Computed values

| Formula | Space group | Functional | Calculated smallest vertical gap minus fundamental gap at the optimally tuned hybrid level [eV] |
|---|---|---|---|
| Ag₂BeSiS₄ | I4̄ | an optimally tuned hybrid (PBE-based, with a spin-orbit correction) | 0.14 |